compound; symmetry; theory; result
Ca2Co3O8; P-1; r²SCAN+U; "density-of-states mass of conduction electrons 14 m_0; N_c at 300 K 1.3e+21 cm^-3; energy difference from the first conduction band to the next with the same spin 0.15 eV; absolute energy difference between the majority- and minority-spin conduction band edges 0.08 eV; hole effective mass 3.8 m_0; hole density-of-states effective mass 2.7 m_0"
sodium tellurate(IV); P2₁/c, no. 14; DFT (r2SCAN); bulk modulus B 40 GPa
Sb₃Se₄; C2/m, no. 12; r²SCAN+rVV10; "Sb 5s electron count per atom (filled states) 1.9; mean energy of the filled antimony 5s states measured from the Fermi level -9.16 eV; Sb 5p electron count per atom (filled states) 2.6; Se 4p electron count per atom (filled states) 4.4; mean energy of the filled selenium 4p states measured from the Fermi level -3.63 eV"
C₅H₃ClN₂O₂; P2₁/c, no. 14; r²SCAN+rVV10; "density-of-states mass of conduction electrons 6.3 m_0; N_c at 300 K 4e+20 cm^-3; energy separation to the next conduction band 0.00 eV; hole effective mass 3.1 m_0; hole density-of-states effective mass 5.1 m_0; valence band effective density of states N_v at 300 K 2.9e+20 cm^-3"